Computed values

Compound  Case  Functional  Remark  Result
amorphous In-Ga-Zn oxide (In:Ga:Zn = 4:1:1)  In atom (bonded to 5 O; 3.87 Å from the defect) at an O vacancy holding one H (charge -1; as H on metal; the missing O was bonded to 2 In and 2 Ga; nearest metals Ga at 1.8 Å, Ga at 2.2 Å, In at 2.3 Å, In at 2.3 Å and Ga at 3.4 Å)  r2SCAN  not checked against measurements; a learned potential made the glass; the structure isn't a minimum in HSE06; it may ionize in a larger cell; metals trap two of the electrons, and in HSE06 such forms are almost never as stable as charge +1; without the cell's charged background, about 0.2 eV higher per unit of positive charge; with the core hole its sign may differ  initial-state In 1s binding energy relative to the average for indium in the defect-free film -0.01 eV; In 1s binding energy shift in the initial-state approximation, relative to the same atom without the defect 0.02 eV
CCCHCC* fragmentation step giving CHCC* + C2* on a NiAl(110) slab with an Al/Ni mixed termination  -  harmonic transition-state theory on rev-vdW-DF2  this method missed its lab check on barriers  log10 of the forward rate coefficient in s⁻¹ at 200 °C -4.5; log10 of the forward rate coefficient in s⁻¹ at 300 °C -1.4; log10 of the forward rate coefficient in s⁻¹ at 400 °C 0.8; base-10 logarithm of the per-site reverse rate constant in s⁻¹ at 300 °C and unit coverages 2.1
model SiOCH: methylated a-SiO2, 2.8 Si-CH3 nm⁻², 1.4 OH nm⁻²  reaction O-H* + AlCl3 → O-AlCl2* + HCl at a full inhibitor layer of (dimethylamino)trimethylsilane (bound by SiMe3(NMe2) + H* → SiC3H9* + C2H7N; 0.7 per nm²), A = 1.45 nm², P = 10 Pa  transition-state theory on optB88-vdW//r2SCAN+rVV10  not checked against measurements; from a constrained structure, not a true saddle; one patch of a glass that a learned potential made; the slab may have a lower form; with estimated vibrations  log10(r_net / s⁻¹) per site at 150 °C, competing reactions neglected -6.9; log10(r_net / s⁻¹) per site at 250 °C, competing reactions neglected -5.3; log10(r_net / s⁻¹) per site at 350 °C, competing reactions neglected -4.5
a-Si2N2O  reaction Si-N + HF → Si-F + H-N of one molecule with one Si-N bond, for a single 1.73 Å bond selected for its low transition-state energy, attacked Si coordinated by 3 O and 1 N, leaving N by 3 Si at 116° and 123° to that bond  PBE0-D3(BJ) on r2SCAN+rVV10 geometries  not checked against measurements; a learned potential made the glass  initial-state energy (molecule next to the bond) referenced to the free gas and the bare glass -0.17 eV
a 5-atom Ru cluster on bare TiN(100)  lowest flat-lying form  r2SCAN+rVV10  -  minimum Ru-Ru interatomic distance in the cluster 2.40 Å; min. distance to a surface nitrogen atom 1.98 Å; overall charge state of the cluster from Bader charge analysis -0.85 e; cluster net spin magnetic moment from Hirshfeld analysis 2.0 μ_B; adhesion energy of the cluster to the support, without cluster relaxation energy (positive = attractive) 11.32 eV
monoclinic HfO2  sulfur–vacancy complex (S_O–V_O), charge +2, on the O site with 3 Hf at 2.04 to 2.14 Å, atom: O with 4 Hf at 2.12 to 2.33 Å, 2.3 Å from the defect  HSE06 ΔSCF on r2SCAN geometries  such values missed their lab check  O 1s core-level shift relative to the same site in the perfect crystal 0.83 eV; O 1s BE shift referenced to the mean over O sites in the pristine host 1.09 eV
gaseous ReBr  -  ωB97M-V//PBE0-D3(BJ)  a ground state's spin is unsure  electronic ground-state spin multiplicity 5
OH-terminated amorphous Ta2O5 (4.7 OH nm⁻²)  reaction O-H* + Ru(tmm)(CO)3 → O-Ru(CO)3(tmm·H)* (Ru(tmm)(CO)3 = tricarbonyl(trimethylenemethane)ruthenium) at a full inhibitor layer of ethanol (bound by EtOH + OH* → C2H5O* + H2O; 4.7 per nm²), less one molecule per cell,, slab cell with a surface area of 1.27 nm²  optB88-vdW//r2SCAN+rVV10  not checked against measurements; one patch of a glass that a learned potential made; the slab has a lower form  ΔE‡ relative to the separated reactants 0.48 eV; activation energy from the adsorbed state 1.28 eV; shift of the transition-state energy by the inhibitor, inhibited less uninhibited surface, each at its best site 0.41 eV; reaction energy to the adsorbed products, relative to the separated reactants -0.95 eV